{"formula": "high-pressure cubic palladium(II) fluoride", "xc": "PBEsol", "remark": "doubtful: a missing or small moment may come from starting with too little spin, or none", "density of states within about 0.4 eV of the Fermi level [states/eV per atom]": 0.678}
{"formula": "ordered Hf₀.₅Zr₀.₅O₂", "sg": "P4̄2₁m", "xc": "PBEsol", "lattice constant a [Å]": 4.840, "lattice constant c [Å]": 6.450}
{"formula": "InAlPAs", "sg": "R3m", "xc": "HSE06@PBE", "calculated band gap [eV]": 1.52}
{"formula": "Fe2PtNi", "sg": "Pmmm", "case": "(110) surface, 6.4 Å film", "xc": "PBE", "density of states within about 0.2 eV of the Fermi level [states/eV per atom]": 0.810, "spin polarisation near the Fermi level [%]": -67.32, "largest spin moment on one atom [μB]": 3.037}
{"formula": "LiSbO₃ (lithium antimonate)", "sg": "R3̄", "case": "(112̄0) facet, 5.2 Å thin film", "xc": "SevenNet-l3i5 (machine-learned potential)", "surface energy [J/m2]": 0.91}
{"formula": "YAlSc2In2N6", "sg": "C2", "xc": "PET-MAD-S 1.6 (machine-learned potential)", "volume [Å³/atom]": 11.8}
{"formula": "TiVCo2Si2", "sg": "Pmn21", "case": "neutral Si-on-Co antisite (site 2 of 2), 24-atom cell, from the pure elements", "xc": "PET-OMat-S (machine-learned potential)", "formation energy [eV]": 0.93}
{"formula": "HfZrGe₂Si₂N₈", "sg": "Pm", "xc": "PET-OMat-S+D3(BJ) (machine-learned potential)", "formation energy [eV/atom]": -0.88}
{"formula": "TaSiC₂(112̄0) slab", "sg": "P3m1", "case": "6.4 Å thin film", "xc": "PBE", "mean distance to the nearest neighbour [Å]": 1.897, "distance between the film's outermost nuclei [Å]": 4.961, "shortest distance between two atoms [Å]": 1.806}
{"formula": "ordered MoS₀.₇₅Se₁.₂₅", "sg": "P3m1", "case": "phosphorus atom occupying a selenium lattice site (site 5 of 5), 20% P substitution", "xc": "B3LYP", "remark": "doubtful", "net spin moment of the cell [μB]": 0.200, "largest spin moment on one atom [μB]": 0.172}
{"formula": "ordered Mg₀.₅Cd₀.₅Te(110) slab", "sg": "I4̄2d", "case": "6.9 Å thin film", "xc": "PBEsol", "mean distance to the nearest neighbour [Å]": 2.751, "distance between the film's outermost nuclei [Å]": 4.980, "shortest distance between two atoms [Å]": 2.732}
{"formula": "SnCuO₂", "sg": "P4mm", "case": "2D sheet, 1 layer thick", "xc": "PBE+D3(BJ)", "mean distance to the nearest neighbour [Å]": 2.022, "height between the outermost atoms [Å]": 1.562, "lattice constant a [Å]": 3.821}
{"formula": "ordered PbSe₀.₅Te₀.₅", "sg": "P4mm", "case": "neutral lead monovacancy (next to 4 Se and 2 Te), 32-atom supercell, referenced to the pure elements", "xc": "PBEsol", "formation energy [eV]": 2.20}
{"formula": "PbCdSnTe3", "sg": "P3m1", "case": "(11-20) surface, 8.8 Å film", "xc": "r²SCAN", "ionization potential [eV]": 4.85}
{"formula": "Si5Ge3", "sg": "P-43m", "xc": "HSE06", "calculated band gap [eV]": 1.06}
{"formula": "GeSi₃C₃Sn", "sg": "P3m1", "xc": "PBEsol", "lowest optical phonon at the zone centre (negative if imaginary) [cm⁻¹]": 70.65}
{"formula": "CaLa₂RuO₆", "sg": "R3̄", "case": "gallium atom occupying a ruthenium lattice site, 1 of 4 replaced", "xc": "r²SCAN", "net spin moment of the cell [μB]": 7, "largest spin moment on one atom [μB]": 1.723}
{"formula": "HfGe2", "sg": "Cmcm", "xc": "r²SCAN+rVV10", "calculated band gap [eV]": 0.00, "observed": "band gap 0 eV (a metal, no gap)"}
{"formula": "Sn₂SiGe₃N₈", "sg": "Pm", "xc": "PET-MAD-S 1.6 (machine-learned potential)", "shear modulus (Hill average) [GPa]": 62.33, "Young's modulus (Hill average) [GPa]": 161.1, "highest zone-centre vibration of the computed cell [cm⁻¹]": 930.6, "energy of mixing from SnGe2N4 and SnSi2N4 in the Pm structure [meV/atom]": 12.61, "Poisson's ratio (Hill average)": 0.292, "Vickers hardness (empirical estimate) [GPa]": 9.411}
{"formula": "IrSbTe(100) slab", "sg": "Pca2₁", "case": "9.6 Å thin film", "xc": "HSE06@PBE", "remark": "doubtful: the step to a band edge, which was taken from another method's bands, may not hold here", "ionization potential [eV]": 5.08}
{"formula": "ScIn₃O₆", "sg": "R3", "xc": "r²SCAN", "electron effective mass [m_e]": 0.29}
{"formula": "GeS (germanium monosulfide)", "sg": "R3m", "xc": "PBEsol", "lattice constant a [Å]": 3.760, "lattice constant c [Å]": 9.408}
{"formula": "VNbO₄", "sg": "I4̄m2", "xc": "HSEsol", "magnetic moment [μB/atom]": 0.33}
{"formula": "InAlAsSb(112̄0) slab", "sg": "R3m", "case": "4.3 Å thin film", "xc": "LDA", "electron affinity [eV]": 3.92}
{"formula": "ordered Cs₀.₅K₀.₅F(110) slab", "sg": "P4/mmm", "case": "8.8 Å thin film", "xc": "HSE06@PBE", "calculated smallest direct gap [eV]": 6.225}
{"formula": "A15 trimolybdenum silicide", "case": "neutral molybdenum antisite on the silicon site, simulation box of 32 atoms", "xc": "PBE", "mean outward shift of the defect site's first shell of neighbours [Å]": 0.033, "largest shift of a host atom [Å]": 0.034}
{"formula": "In2SeS", "sg": "P-3m1", "xc": "PBE+D3", "formation energy [eV/atom]": -0.59}
{"formula": "HfWO5", "sg": "Pmm2", "xc": "PET-OMat-S+D3(BJ) (machine-learned potential)", "shear modulus (Hill average) [GPa]": 47.77, "Young's modulus (Hill average) [GPa]": 131.7, "Poisson's ratio (Hill average)": 0.379}
{"formula": "Fe₃NiI₄Br₄", "case": "2D sheet", "xc": "LDA", "remark": "doubtful", "work function [eV]": 5.17}
{"formula": "TiPtSi", "sg": "F4̄3m", "case": "manganese atom occupying a titanium lattice site, 12.5% Mn substitution", "xc": "r²SCAN", "net spin moment of the cell [μB]": 3, "largest spin moment on one atom [μB]": 3.848}
{"formula": "InGaAlAs₃(112̄0) slab", "sg": "P3m1", "case": "8.3 Å thin film", "xc": "PBE", "electron affinity [eV]": 3.91}
{"formula": "Sr₂HfRuO₆", "sg": "I4/m", "xc": "WC", "density of states within about 0.4 eV of the Fermi level [states/eV per atom]": 0.289, "spin polarisation near the Fermi level [%]": -63.00, "largest spin moment on one atom [μB]": 1.234}